DFT results

amorphous Si₃N₄ surface with 4.3 NH₂ nm⁻² and 4.3 NH nm⁻², reaction Mo(CO)6 → Mo(CO)5* + CO at a full inhibitor layer of butanoic acid (bound by nPrCOOH + NH2* → C4H7O2* + NH3; 4.3 per nm²), less one molecule per cell,, 1.16 nm² supercell by r2SCAN+rVV10 (remark: an unconfirmed saddle; one patch of a glass that a learned potential made; the slab has a lower form) -> reacting Mo-N distance at the transition state 2.95 Å, reacting Mo-C distance at the transition state 2.94 Å